DFT results

1. ordered Zn0.5Hg0.5Pb4Se4Te (Amm2): PBEsol (remark: doubtful: the cell and its end members may not have kept one structure) energy of mixing from HgPb4Se4Te and ZnPb4Se4Te in the I4mm structure -0.080 meV/atom